Simulation summary

With HISS, we obtain for phosphorus substituting for silicon with added hydrogen close to the interface between Si3N4 and Si(001) (Si side of interface 1, d = 9.3 Å) (remark: one site in one model; the passivant doesn't stay bonded at the defect; its depth differs with its charge; the same calculation in HSE06 missed its lab check) a (+1/0) charge transition level above the Si VBM of 0.55 eV.
Calculations on interstitial H near the interface of ZrO2/SiO2 on Si(001) (lower Si(001)/a-SiO2 interface 4, 0.3 Å into the SiO2, coordinated to 1 O at q = +1, to 1 Si at q = -1) with HISS (remark: one site in one model; its depth differs with its charge; the same calculation in HSE06 missed its lab check) yield a (+1/-1) charge transition level above the Si VBM of 0.71 eV.
With HISS, we obtain for an O vacancy near the interface of SiO2 on Si(001) (0.5 Å into the amorphous SiO2 from interface 1) (remark: one site in one model; one charge is only metastable; the same calculation in HSE06 missed its lab check) a (+2/0) charge transition level above the Si VBM of -0.95 eV and a (+1/0) charge transition level above the Si VBM of -2.20 eV.
With hybrid DFT (HSE06), we obtain for an O vacancy near the interface of HfO2/SiO2 on Si(001) (model 2) (within amorphous SiO2, 2.8 Å from interface 3 (second SiO2/HfO2 boundary), 2 Si neighbours at the site) (remark: one site in one model; one charge is only metastable; not converged with the cell's size; this method missed its lab check) a (+2/0) charge transition level above the Si VBM of -0.65 eV, an E_CBM(Si) − ε(+2/0) of 1.77 eV, a (+2/0) charge transition level above the VBM of amorphous HfO2 of 2.10 eV, a depth of the (+2/0) defect level below the conduction band edge of amorphous HfO2 of 3.45 eV, a (+2/0) charge transition level above the VBM of amorphous SiO2 of 3.00 eV and a depth of the (+2/0) defect level below the conduction band edge of amorphous SiO2 of 4.47 eV.